First-principles data

Within HSE, copper on the silver site (Cu(Ag)) in Ti₂Ag in I4/mmm, No. 139 (1 in 9) is found to have a substitution energy of -0.01 eV.

Arsenic on the sulfur site (As(S)) in CuHfNS in R3̄m, No. 166 (1 in 8) was studied in GGA-PBEsol, where its substitution energy equals 1.70 eV.